Simulation summary

Measurements on CaWO4 (I41/a) find a refractive index of 1.92 (scheelite, at 589 nm, mean index). tetragonal calcium tungstate was studied in HSE06+BSE, where its binding energy Eb of the lowest-energy direct exciton equals 1.419 eV, its lowest bright exciton energy equals 4.477 eV and its n_BSE(589 nm) equals 2.058.

rhombohedral Be2 S5 Te2 Zn5 (R3m, rhombohedral) was studied in PBEsol, where its C33 equals 151.2 GPa, its C44 equals 25.28 GPa, its Poisson's ratio (Voigt–Reuss–Hill average) equals 0.304, its speed of sound (longitudinal, polycrystalline) equals 4.985 km/s, its isotropic aggregate VS equals 2.644 km/s and its Debye temperature ΘD from the average sound velocity equals 323.4 K.

tetragonal K1 Na2 O4 P1 (I-42m, tetragonal) was studied in PBEsol, where its electron effective mass equals 0.48 m_e.

monoclinic Al1 C3 In2 Nb6 (Cm, monoclinic) was studied in PET-MAD-S 1.6 (machine-learned potential), where its bulk modulus equals 149 GPa.

orthorhombic In3 N5 Sc2 (Imm2, orthorhombic) was studied in MACE-MPA-0 (machine-learned potential), where its VRH shear modulus G equals 41.85 GPa, its E_VRH equals 112.0 GPa, its Poisson's ratio (Voigt–Reuss–Hill average) equals 0.338, its speed of sound (longitudinal, polycrystalline) equals 5.634 km/s, its isotropic aggregate VS equals 2.788 km/s and its Debye temperature ΘD from the average sound velocity equals 373.2 K.

Within PBEsol, monoclinic Cd1 O4 Rb2 Zn2 (C2/m, monoclinic) is found to have an electron effective mass of 0.31 m_e.

L12 NbRu3 was studied in SCAN, where its electronic DOS in a window of about ±0.2 eV centered on the Fermi energy equals 0.998 states/eV per atom and its average Fermi velocity equals 5.248 10⁵ m/s.

rhombohedral Ca1 Cl6 Rh1 (R-3m, rhombohedral) was studied in MS0, where its formation energy per atom equals -1.23 eV atom⁻¹.

Within HSE12, tetragonal Au1 Ga1 Zr2 (I4/mmm, tetragonal) is found to have a computed band gap of 0.00 eV.

Within PBEsol, orthorhombic As1 Au1 Ca1 (Amm2, orthorhombic) is found to have an electronic DOS in a window of about ±0.4 eV centered on the Fermi energy of 0.273 states/eV per atom.

Within optPBE-vdW, Ti2RhZn (Fm-3m) is found to have an electronic DOS in a window of about ±0.2 eV centered on the Fermi energy of 1.166 states/eV per atom and an average Fermi velocity of 2.296 10⁵ m/s.

Within PBEsol, rhombohedral Cu4 In3 La1 O8 (R-3m, rhombohedral) is found to have an electron effective mass of 0.69 m_e.